r²SCAN run on titanium zinc germanide (TiZnGe) (P4/nmm, tetragonal) finished: atomic volume = 15.4 Å3/atom